Calculated properties

[rSCAN] As2La (P21/c), (0 0 1) surface, film thickness 20.3 Å: electron affinity (EA) = 3.4 eV
[PBEsol] Hf2PtSe4Te2, neutral platinum on the selenium site (site 3 of 4) in a sheet, periodic cell with 27 atoms (remark: doubtful): electron affinity (EA) = 4.9 eV